[r2SCAN (our DFT code, on VASP's structure)] P dopant occupying Si site 1 in layer 3 of an amorphous Ti0.50(Si,Ge)0.50 contact to Si0.5Ge0.5 (2 Ge and 2 Si nearest neighbors, sample 12): segregation energy relative to the bulk = -0.66 eV, ΦBn shift = -0.796 eV
[r2SCAN (our DFT code, on VASP's structure)] B-on-Si defect in atomic layer 3 (site 2, next to 4 Si atoms) of the Si/amorphous Hf0.50Si0.50 junction, sample 1: segregation energy relative to the bulk = -0.52 eV, ΦBn shift = 0.583 eV
[r2SCAN (VASP, relaxed)] sample 1 of the Si/amorphous Ti0.50Si0.50 junction with Si replaced by P at site 9 of the film (neighbour shell of 6 Ti and 3 Si): segregation energy relative to the bulk = -1.00 eV, ΦBn shift = 0.04 eV, added volume ΔV from the dopant = -0.0684 Å3
[r2SCAN (VASP, relaxed, k points: 4, spin orbit: False)] As for Ge in plane 5 (site 3, with 2 Ge and 2 Si as neighbours) at a contact of amorphous Ti0.50(Si,Ge)0.50 on Si0.5Ge0.5, sample 22: segregation energy relative to the bulk = -0.34 eV, ΦBn shift = -0.733 eV, added volume ΔV from the dopant = 0.694 Å3
[HSE06 (our DFT code, unrelaxed, k points: 2)] Ga_Ge substitutional defect with 1 Ti, 2 Ge and 1 Si nearest neighbors at site 3 in plane 1 of Si0.5Ge0.5/a-Ti0.33(Si,Ge)0.67 interface sample 2: segregation energy relative to the bulk = -0.24 eV, ΦBn shift = 0.250 eV
[HSE06 + spin-orbit coupling] substitutional Ga on Si site 10, coordinated by 5 Ti and 3 Si, on the film side of the interface between Si and amorphous Ti0.50Si0.50 (wide sample 6): segregation energy relative to the bulk = -1.05 eV, ΦBn shift = -0.007 eV
[r2SCAN (VASP, relaxed, k points: 4)] C for Si in plane 1 (site 3, with 2 Ti and 3 Si as neighbours) at a contact of amorphous Ti0.50Si0.50 on Si, sample 4: segregation energy relative to the bulk = -0.69 eV, ΦBn shift = -0.008 eV, added volume ΔV from the dopant = -19.7 Å3
[r2SCAN (VASP, unrelaxed, cells: 4, k points: 2)] B-on-Si defect in atomic layer 3 (site 4, next to 4 Si atoms) of the Si/amorphous Ti0.50Si0.50 junction, sample 14: segregation energy relative to the bulk = -0.63 eV, ΦBn shift = 0.318 eV
[HSE06 + spin-orbit coupling] C-for-Ge substitution at plane 2, site 3 (1 Ge + 3 Si coordination) in a-Ti0.33(Si,Ge)0.67-on-Si0.5Ge0.5 contact sample 1: segregation energy relative to the bulk = -0.04 eV, ΦBn shift = 0.051 eV
[HSE06 + spin-orbit coupling] Sn for Si in the film (site 10, with 4 Ti and 3 Si as neighbours) at a contact of amorphous Ti0.50Si0.50 on Si, wide sample 10: segregation energy relative to the bulk = -0.5 eV, ΦBn shift = -0.02 eV
[r2SCAN (VASP, relaxed, k points: 4)] Al-for-Ge substitution at plane 5, site 3 (1 Ge + 3 Si coordination) in a-Ti0.50(Si,Ge)0.50-on-Si0.5Ge0.5 contact sample 4: segregation energy relative to the bulk = -0.23 eV, ΦBn shift = 0.730 eV, added volume ΔV from the dopant = -0.560 Å3
[HSE06 + spin-orbit coupling] As substituting for Si in atomic layer 2 of the interface between amorphous Ti0.50Si0.50 and Si (site 2, coordinated by 1 Ti and 4 Si, sample 26): segregation energy relative to the bulk = -0.55 eV, ΦBn shift = -0.106 eV